Calculated properties

Pd<sub>7</sub>MnSb<sub>2</sub>Te<sub>2</sub> in I4/mmm, tetragonal, 121Sb Mössbauer spectrum | DFT (r2SCAN) | δ<sub>IS</sub> (Sb, rel. to InSb) -0.40 mm/s | Mössbauer quadrupole coupling of antimony 7.51 mm/s | electric field gradient V<sub>zz</sub> at Sb -17.1 ×10²¹ V/m² | EFG asymmetry (Sb) 0.00
Sn<sub>2</sub>GaSb in I-42d, tetragonal, 121Sb Mössbauer spectrum | r²SCAN+rVV10 | δ<sub>IS</sub> (Sb, rel. to InSb) -0.08 mm/s | Mössbauer quadrupole coupling of antimony 0.04 mm/s | electric field gradient V<sub>zz</sub> at Sb -0.094 ×10²¹ V/m² | EFG asymmetry (Sb) 0.00
Cr<sub>2</sub>MnSbO<sub>8</sub> in Cmmm, orthorhombic, 121Sb Mössbauer spectrum | DFT (r2SCAN) | δ<sub>IS</sub> (Sb, rel. to InSb) 7.98 mm/s | Mössbauer quadrupole coupling of antimony -3.70 mm/s | electric field gradient V<sub>zz</sub> at Sb 8.44 ×10²¹ V/m² | EFG asymmetry (Sb) 0.48
PtGeSb in P2<sub>1</sub>/c, monoclinic, 121Sb Mössbauer spectrum | DFT (r2SCAN) | δ<sub>IS</sub> (Sb, rel. to InSb) -0.18 mm/s | Mössbauer quadrupole coupling of antimony -3.73 mm/s | electric field gradient V<sub>zz</sub> at Sb 8.51 ×10²¹ V/m² | EFG asymmetry (Sb) 0.78
RhNb<sub>6</sub>Sb in Pm-3, cubic, 121Sb Mössbauer spectrum | DFT (r2SCAN) | δ<sub>IS</sub> (Sb, rel. to InSb) 3.04 mm/s | Mössbauer quadrupole coupling of antimony 0.00 mm/s
C<sub>13</sub>H<sub>11</sub>Cl<sub>2</sub>N<sub>2</sub>Sb in P2<sub>1</sub>/m, monoclinic, 121Sb Mössbauer spectrum | r²SCAN+rVV10 | δ<sub>IS</sub> (Sb, rel. to InSb) -5.55 mm/s | Mössbauer quadrupole coupling of antimony 31.16 mm/s | electric field gradient V<sub>zz</sub> at Sb -71.1 ×10²¹ V/m² | EFG asymmetry (Sb) 0.04
KSbO3 in R-3, 121Sb Mössbauer spectrum | DFT (r2SCAN) | δ<sub>IS</sub> (Sb, rel. to InSb) 7.73 mm/s | Mössbauer quadrupole coupling of antimony -0.91 mm/s | electric field gradient V<sub>zz</sub> at Sb 2.07 ×10²¹ V/m² | EFG asymmetry (Sb) 0.00
ZnPmSbO in P4/nmm, tetragonal, 121Sb Mössbauer spectrum | DFT (r2SCAN) | δ<sub>IS</sub> (Sb, rel. to InSb) 0.85 mm/s | Mössbauer quadrupole coupling of antimony -2.16 mm/s | electric field gradient V<sub>zz</sub> at Sb 4.92 ×10²¹ V/m² | EFG asymmetry (Sb) 0.00